DFT results

Formula, System, Method, Remark, Stable charge across the gap of GaAs [e]
V_O defect in the vicinity of the interface between Al2O3 and the As-terminated (001) surface of GaAs, "4.7 Å into amorphous Al2O3 from interface 1, the upper As-terminated GaAs(001) face against Al2O3, site bonded to 2 Al", HISS, one site in one model; shallow levels aren't counted, 0.00
a Ga dangling bond (backed by three As) with added OH near the interface of HfO2 on GaAs(110), "0.9 Å into the GaAs from interface 2, the lower (110) face of GaAs against HfO2", DFT-HSE06, one site in one model; shallow levels aren't counted; a lower structure may be missing; the passivant also bonds to other atoms, 0.00